DFT results

Task: estimate the r²SCAN result for polar Pca2₁ ZrO$_{2}$ with cation-site fractions of 12.5% Sc and 12.5% Ta (zero pressure, one Zr$_{24}$Sc$_{4}$Ta$_{4}$O$_{64}$ SQS).
Answer: ε$_{r}$^S (static, mean) 26.3, static relative permittivity ε$_{r}$ along the long axis a at constant strain 22.3, b-axis static k value at fixed strain 28.6 and clamped static relative permittivity along the polar axis c 28.0

Q: What does r²SCAN give for tetragonal Al:HfO$_{2}$ (space group P42/nmc) with 6.25% Al on the cation sublattice, 1.56% compensating vacancies on the O sublattice and sequential dopant filling of adjacent cation layers perpendicular to the polar phase's c axis (Hf$_{30}$Al$_{2}$O$_{63}$ cell at its equilibrium lattice parameters) (remark: the same calculation in r2SCAN+rVV10 missed its lab check; the tetragonal cell is distorted, and is tetragonal only on average)?
A: The ε$_{r}$^S (static, mean) is 27.7, the lowest eigenvalue of the clamped static dielectric tensor is 19.4, the middle principal static relative permittivity at fixed strain is 31.2 and the largest principal static relative permittivity ε^S is 32.6.

Task: estimate the r²SCAN result for tetragonal P42/nmc HfO$_{2}$ co-doped with La on 6.25% of cation sites and F on 3.12% of anion sites (zero pressure, one Hf$_{30}$La$_{2}$O$_{62}$F$_{2}$ SQS) (remark: the same calculation in r2SCAN+rVV10 missed its lab check; the tetragonal cell is distorted, and is tetragonal only on average; linear only in small fields; functionals disagree widely).
Answer: ε$_{r}$^S (static, mean) 30.2, lowest eigenvalue of the clamped static dielectric tensor 18.6, middle principal static relative permittivity at fixed strain 30.8 and largest principal static relative permittivity ε^S 41.1

Q: What does GGA-PBEsol give for ZrO$_{2}$ with the monoclinic P21/c structure, Be acceptors on 3.12% of the cation sublattice, O-site vacancies (1.56%) providing charge compensation (coherent with the (111) plane of the polar phase at 0% biaxial strain, in its own most stable orientation, one SQS supercell (Zr$_{31}$BeO$_{63}$)) (remark: not checked against measurements; the monoclinic phase is strongly distorted)?
A: The ε$_{r}$^S (static, mean) is 27.9, the clamped out-of-plane static permittivity, long axis ≈55° and twofold axis ≈55° from the film normal, normal within its acute angle is 25.4, the mean optical dielectric constant is 5.23, the lowest eigenvalue of the clamped static dielectric tensor is 19.5, the middle principal static relative permittivity at fixed strain is 25.9 and the largest principal static relative permittivity ε^S is 38.4.